Calculated properties

At the rVV10 level, Mo2V2S7Se (P3m1) shows a density of states within about 0.4 eV of the Fermi energy of 0.250 states/eV per atom, a near-E$_F$ spin polarization of -34.89 % and a largest on-site spin moment of 0.785 μ_B. According to HSE06, Ag substituting for Cu in CuAl2O4 (Fd-3m) (1 in 4) (remark: doubtful: this method may have relaxed the cell to another structure than the given one) has a density of states within about 0.4 eV of the Fermi energy of 0.003 states/eV per atom. At the rVV10 level, Se-site I ($\mathrm{I_{Se}}$) in trigonal La$_3$BiSe$_2$ (P$\bar{3}$m1, #164) (1-in-8 replacement) shows a density of states within about 0.4 eV of the Fermi energy of 0.569 states/eV per atom. According to rev-vdW-DF2, Te-site Br ($\mathrm{Br_{Te}}$) in trigonal Zr$_6$RuTe$_2$ (P31m, #157) (1-in-6 replacement) has a density of states within about 0.4 eV of the Fermi energy of 0.839 states/eV per atom.